First-principles data

With LAK with a full core hole on r²SCAN geometries, we obtain for the mean spectrum of 8 random O atoms in amorphous InGaZnO4 of low density (4.75 g/cm³) (defect-free, quenched sample 6, 1 eV broadening, energy scale calibrated to ZnO's measured peak) (remark: such values missed their lab check; a learned potential made the glass) an O K-edge absorption onset at a cross section of 0.25 Mb of 531.42 eV, an O K-edge XAS centroid (528–548 eV) of 538.39 eV, a location of the 1st of 2 maxima in the O K-edge absorption cross-section of 533.8 eV and an absorption peak position E_peak at the O K edge (peak 2 of 2) of 538.9 eV.